Crystal; Space group; Case; Functional; Remark; Result
AsLuSbSc; R3m, rhombohedral; -; r2SCAN+rVV10; -; total magnetic moment per atom 0.00 μB per atom
NaCu3Co4O12; Im-3; (100) surface; r2SCAN; -; surface energy σ 1.20 J/m²
B9Cd2N9; P-1, triclinic; -; r2SCAN; -; "minimum plasma frequency over polarization directions 0.00 eV; plasma frequency anisotropy ω_p,mid/ω_p,max along the principal axes 0.93; solar absorptance α_s (flat surface) 61 %; T_vis (daylight, 10 nm thick film) 76 %; localised surface plasmon Q factor (−ε_1/ε_2) for 633 nm light 0.00; reflectivity at 633 nm 26 %"
AlB2GaO6; R-3, rhombohedral; -; r2SCAN; -; "shear modulus of elasticity 134 GPa; Young's modulus of elasticity 334 GPa"
MgTe; F-43m; (331) surface; r2SCAN; may be polar; surface energy σ 0.56 J/m²
MgCrVF6; Pmn21; temperature: 300; Boltzmann equation in PET-OMat, on a structure that the potential relaxed and DFT didn't; -; "Tr(κ_L)/3 at 300 K (BTE, ML interatomic potential) 5.24 W/(m·K); maximum directional lattice thermal conductivity κ_lat at T = 300 K (BTE with MLIP force constants) 9.26 W/(m·K); smallest eigenvalue of κ_lat (ML potential, phonon BTE, T = 300 K) 2.48 W/(m·K); lattice thermal conductivity anisotropy ratio κ_max/κ_min at 300 K (BTE, machine-learned potential) 3.73; isotropic average of κ_l at 300 K in the absence of isotopic disorder (MLFF-based Boltzmann transport calculation) 5.25 W/(m·K); mean frequency-normalised phonon linewidth at 300 K from MLIP-based Boltzmann transport 2.53 %"
BiO3Rb; R-3, rhombohedral; -; r2SCAN; -; formation enthalpy -1.26 eV per atom
Ta3O2; P4/mmm; -; r2SCAN; -; bulk modulus B_0 235 GPa
B8CrFe; P2_12_12, orthorhombic; -; Meep, on r2SCAN; -; "extinction ratio of the wire grid at 248 nm 38.1 dB; wire-grid polarizer transmittance at 248 nm 43 %"
AcMg2Al2; I4/mmm; spin-orbit: if heavy; Ziman's formula (on r2SCAN's electron-phonon coupling, with PBEsol's spin-orbit correction); -; (1/ρ)(dρ/dT) of the phonon-limited resistivity at 300 K in r2SCAN with any SOC correction 0.370 % per K
Al3Cu2Pr; P6/mmm, hexagonal; -; PBEsol; -; formation enthalpy -0.44 eV per atom
Os3GaAlSi3; P-1; -; r2SCAN; -; cell volume per atom 14.2 Å³ per atom
Ac2Te3S2; Cmcm; (010) surface; r2SCAN; -; surface energy σ 0.05 J/m²
hafnium oxide; Pbca, orthorhombic; -; r2SCAN; -; "Debye sound velocity 3.61 km/s; maximum sound velocity over all directions 6.54 km/s; minimum acoustic velocity v_min over all propagation directions 2.82 km/s; longitudinal acoustic impedance of the polycrystalline aggregate 60.9 MRayl; Cahill minimum thermal conductivity κ_min at 300 K 1.15 W/(m·K)"
Mo3N4Ti; P6_3mc, hexagonal; -; r2SCAN; -; cell volume per atom 9.9 Å³ per atom
C2NbTi; R-3m, rhombohedral; -; time-dependent r2SCAN; -; main peak position of the TDDFT energy-loss function 23.9 eV